First-principles data

According to DFT-r2SCAN, a Ga atom (bonded to 5 O; 3.66 Å from the defect) at an O vacancy (charge 0; the missing O was bonded to 3 Ga; nearest metals Ga at 1.5 Å, Ga at 1.5 Å, Ga at 3.4 Å, Ga at 3.7 Å and Ga at 3.7 Å) in amorphous In-Ga-O with In:Ga = 1:5 (remark: such values missed their lab check; a learned potential made the glass; includes a lasting rearrangement of the glass; the sign means little, as η is near 1) has a ⁷¹Ga QCC (C_Q) of 19.7 MHz and an EFG asymmetry parameter η of 0.96.
According to DFT-r2SCAN, a Ga atom (bonded to 4 O; 3.26 Å from the defect) at an O vacancy holding two H (charge +2; as one H on metal and a hydroxyl; the missing O was bonded to 3 Ga; nearest metals Ga at 1.7 Å, Ga at 2.1 Å, Ga at 2.9 Å, Ga at 3.3 Å and Ga at 3.4 Å) in amorphous Ga2O3 (remark: such values missed their lab check; a learned potential made the glass) has a ⁷¹Ga QCC (C_Q) of -21.2 MHz and an EFG asymmetry parameter η of 0.08.
According to LAK on r2SCAN geometries, a Ga atom (bonded to 4 O; 2.82 Å from the defect) at an O vacancy holding one H (charge +1; as H on metal; the missing O was bonded to 1 In, 2 Ga and 1 Zn; nearest metals Ga at 1.8 Å, In at 2.3 Å, Ga at 2.8 Å, Zn at 2.9 Å and Zn at 3.2 Å) in amorphous In-Ga-Zn oxide (In:Ga:Zn = 1:4:1) (remark: such values missed their lab check; a learned potential made the glass) has a ⁷¹Ga QCC (C_Q) of 16.4 MHz.
At the HSE06 on r2SCAN geometries level, a Ga atom (bonded to 4 O; 3.58 Å from the defect) at an O vacancy with one H 3.0 Å away (charge -1; as H on metal; the missing O was bonded to 2 Ga and 2 Zn; the metals nearest to the vacant site are Ga at 1.1 Å, Ga at 1.7 Å, Zn at 2.5 Å, Ga at 3.2 Å and Zn at 3.4 Å) in amorphous Ga-Zn-O with Ga:Zn = 2:1 (remark: such values missed their lab check; a learned potential made the glass; metals trap two of the electrons; includes a lasting rearrangement of the glass) shows a ⁷¹Ga QCC (C_Q) of 23.5 MHz.